First-principles data

At the r2SCAN+rVV10 level, the (100) surface of Be2PN3 (Cmc21) shows an ionization energy of 6.47 eV. At the r²SCAN level, a (120)-oriented surface of ordered Mg$_{0.2}$Zn$_{0.8}$Te (I$\bar{4}$) shows an ionization energy of 5.55 eV. According to r²SCAN, a (001)-oriented surface of BeCu$_{2}$GeS$_{4}$ (I$\bar{4}$2m) has an ionization energy of 4.70 eV. At the r2SCAN+rVV10 level, a (0001)-oriented surface of Br$_{2}$Zr (P6$_{3}$/mmc) shows an ionization energy of 3.85 eV. At the r²SCAN level, a (001)-oriented surface of Bi$_{3}$LaNb$_{2}$O$_{11}$SrTe (P2$_{1}$) shows an ionization energy of 6.06 eV. According to r²SCAN, a (100)-oriented surface of MgO$_{4}$SiZn (Pnma) has an ionization energy of 5.40 eV. According to r²SCAN, a (100)-oriented surface of pyrite-type FeSe$_{2}$ (spin-restricted) has an ionization energy of 5.13 eV. According to r²SCAN, a (001)-oriented surface of ordered CsHg$_{0.75}$Zn$_{0.25}$In$_{0.5}$Al$_{0.5}$Te$_{3}$ (C2/c) has an ionization energy of 4.58 eV.